First-principles data

formula, case, functional, remark, ionisation energy from the bulk band edge (face with the higher vacuum level) [eV], depth of the bulk valence band maximum below the lower of the two surface vacuum levels [eV]
(111) slab in vacuum with 8 cation layers cleaved from bulk cubic HfO₂ (space group P4̄3m), "bare, held to its symmetry", r2SCAN+rVV10, the same calculation in HSE06 missed its lab check; keeps its phase only while its symmetry is held; the k-mesh can miss a band edge, 7.71, 7.66